## 4H-SiC(0001):OH, with a 1:1 ratio of OH to top-layer Si atoms, ordered monolayer of the silanetriol C10H7F17O3Si (O-H* + R-Si(OH)3 → O-Si(OH)2R* + H2O, R = 1H,1H,2H,2H-perfluorodecyl), 1-molecule cell, 3.05 molecules/nm²
rev-vdW-DF2 results
remark: this kind of calculation missed its lab check; on the hexagonally stacked one of this polytype's two terraces; the silanes aren't cross-linked; the reference surface relaxed to a lower form
monolayer thickness (top atom of the uncoated surface to top atom of the molecules, excluding H): 13.7 Å

## pristine Ni(111), ordered monolayer of the thiol C11H25NS (R-SH → RS* + ½ H2, R = 11-aminoundecyl), 1-molecule cell, 4.81 molecules/nm²
rev-vdW-DF2 results
remark: this kind of calculation missed its lab check
monolayer thickness (top atom of the uncoated surface to top atom of the molecules, excluding H): 14.2 Å

## clean rutile SnO2(110) slab, ordered monolayer of the carboxylic acid C13H23F3O2 (R-COOH → RCOO* + H*, R = 12,12,12-trifluorododecyl, H* on a surface anion), 2-molecule cell, 4.66 molecules/nm²
rev-vdW-DF2 results
remark: this kind of calculation missed its lab check; sensitive to the slab's thickness; not every molecule is bonded to the surface; protons moved, so the layer isn't quite the equation's product
monolayer thickness (top atom of the uncoated surface to top atom of the molecules, excluding H): 15.4 Å

## clean GaN(10-10) surface, ordered monolayer of the thiol C11H25NS (R-SH → RS* + H*, R = 11-aminoundecyl, H* on a surface anion), 1-molecule cell, 3.04 molecules/nm²
rev-vdW-DF2 results
remark: this kind of calculation missed its lab check
monolayer thickness (top atom of the uncoated surface to top atom of the molecules, excluding H): 9.8 Å

## clean NiAl(110) surface, ordered monolayer of the carboxylic acid C7HF5O2 (R-COOH → RCOO* + ½ H2, R = pentafluorophenyl), 2-molecule cell, 3.46 molecules/nm²
rev-vdW-DF2 results
remark: this kind of calculation missed its lab check
monolayer thickness (top atom of the uncoated surface to top atom of the molecules, excluding H): 8.2 Å

## pristine Cu(110), ordered monolayer of the amine C4H11N (R-NH2 → RNH2*, R = butyl), 2-molecule cell, 4.46 molecules/nm²
rev-vdW-DF2 results
remark: this kind of calculation missed its lab check
monolayer thickness (top atom of the uncoated surface to top atom of the molecules, excluding H): 6.3 Å

## hydroxylated (001) surface of monoclinic HfO2, with 7.6 bridging OH per square nanometre, ordered monolayer of the silanetriol C12H28O3Si (O-H* + R-Si(OH)3 → O-Si(OH)2R* + H2O, R = dodecyl), 1-molecule cell, 3.79 molecules/nm²
rev-vdW-DF2 results
remark: this kind of calculation missed its lab check; the silanes aren't cross-linked
monolayer thickness (top atom of the uncoated surface to top atom of the molecules, excluding H): 12.0 Å

## pristine Ir(111), ordered monolayer of the carboxylic acid C8H8O2 (R-COOH → RCOO* + ½ H2, R = benzyl), 2-molecule cell, 5.24 molecules/nm²
rev-vdW-DF2 results
remark: this kind of calculation missed its lab check
monolayer thickness (top atom of the uncoated surface to top atom of the molecules, excluding H): 7.6 Å

## pristine Mo(110), ordered monolayer of the sulfonic acid C10H5F17O3S (R-SO3H → RSO3* + ½ H2, R = 1H,1H,2H,2H-perfluorodecyl), 1-molecule cell, 2.86 molecules/nm²
rev-vdW-DF2 results
remark: this kind of calculation missed its lab check
monolayer thickness (top atom of the uncoated surface to top atom of the molecules, excluding H): 13.2 Å

## hydroxylated wurtzite ZnO(0001), with 5.6 bridging OH per nm², ordered monolayer of the aminosilane C22H49NSi (O-H* + R-SiMe2(NMe2) → O-SiMe2R* + HNMe2, R = octadecyl), 1-molecule cell, 2.77 molecules/nm²
rev-vdW-DF2 results
remark: this kind of calculation missed its lab check; the polar slab has an unscreened field
monolayer thickness (top atom of the uncoated surface to top atom of the molecules, excluding H): 14.4 Å

## bare Pd(111), ordered monolayer of the carboxylic acid C5H10O2 (R-COOH → RCOO* + ½ H2, R = butyl), 4.36 molecules per nm², 2 per cell
rev-vdW-DF2 results
remark: this kind of calculation missed its lab check; r2SCAN+rVV10's magnetism here may be an artefact
monolayer thickness (top atom of the uncoated surface to top atom of the molecules, excluding H): 6.1 Å

## pristine Pt(111), ordered monolayer of the phosphonic acid C12H24F3O3P (R-PO(OH)2 → RPO3H* + ½ H2, R = 12,12,12-trifluorododecyl), 1-molecule cell, 3.75 molecules/nm²
rev-vdW-DF2 results
remark: this kind of calculation missed its lab check
monolayer thickness (top atom of the uncoated surface to top atom of the molecules, excluding H): 14.8 Å

## pristine (001) facet of monoclinic-phase WO3, ordered monolayer of the carboxylic acid C8H8O2 (R-COOH → RCOO* + H*, R = benzyl, H* on a surface anion), 2-molecule cell, 3.69 molecules/nm²
rev-vdW-DF2 results
remark: this kind of calculation missed its lab check; protons moved, so the layer isn't quite the equation's product
monolayer thickness (top atom of the uncoated surface to top atom of the molecules, excluding H): 5.4 Å

## diamond(111), with one H on each top C atom, ordered monolayer of the alkyne C10H18 (C-H* + R-C≡CH → C-CH=CHR*, R = octyl), 5.21 molecules per nm², 2 per cell
rev-vdW-DF2 results
remark: this kind of calculation missed its lab check
monolayer thickness (top atom of the uncoated surface to top atom of the molecules, excluding H): 12.0 Å

## pristine Nb(110), ordered monolayer of the phosphonic acid C18H39O3P (R-PO(OH)2 → RPO3H* + ½ H2, R = octadecyl), 1-molecule cell, 4.34 molecules/nm²
rev-vdW-DF2 results
remark: this kind of calculation missed its lab check
monolayer thickness (top atom of the uncoated surface to top atom of the molecules, excluding H): 20.7 Å

## bare tetragonal SrTiO3(001), TiO2-ended, ordered monolayer of the sulfonic acid C12H26O3S (R-SO3H → RSO3* + H*, R = dodecyl, H* on a surface anion), 3-molecule cell, 4.95 molecules/nm²
rev-vdW-DF2 results
remark: this kind of calculation missed its lab check
monolayer thickness (top atom of the uncoated surface to top atom of the molecules, excluding H): 16.3 Å